Computed values

Crystal  Space group  System  Method  Remark  Result
TiSSe  P3m1  freestanding sheet, 2-layer  PBE+D3(BJ)  doubtful  E$_{vac}$ − E$_{F}$ 5.40 eV
(1 0 0) ordered Sn$_{0.2}$Ge$_{0.8}$ surface  C2/m  6.1 Å layer with hydrogen surface passivation  r²SCAN  -  E$_{vac}$ − E$_{VBM}$ 4.95 eV
(1 0 0) ordered W$_{0.5}$Mo$_{1.5}$N surface  Imm2  6.3 Å thick layer  PET-OMAD-S (machine-learned potential)  -  E$_{surf}$ 2.04 J/m^2
Ru (elemental ruthenium)  -  (0001) surface slab, ≈9 Å thick, Ru → Mo substitution at the outermost Ru sites  PBE  -  E$_{vac}$ − E$_{F}$ 4.95 eV
Sc$_{2}$AlN$_{3}$  C2/m  -  PBEsol  -  mean atomic volume 10.3 Å³/atom
SnGeO4  Cmmm  (010) surface, 6.6 Å film  MACE-MPA-0 (machine-learned potential)  -  E$_{surf}$ 0.90 J/m^2
GaBP$_{2}$  P3m1  -  PBEsol  -  E$_{form}$ -0.15 eV per atom
CoCu$_{2}$  C2/m  -  PBEsol  -  mean atomic volume 11.0 Å³/atom